1. Nb2Co2InSb in I-42d: r2SCAN modulus of elasticity in shear 82.8 GPa, Young's modulus (Y) 213 GPa, Poisson's ratio σ 0.29, mass density 8.62 g cm⁻³, B 167 GPa, universal anisotropic index 0.26
2. CrBaF$_7$ in P2$_1$/c, #14: r2SCAN+U elastic constant C$_{46}$ -0.5 GPa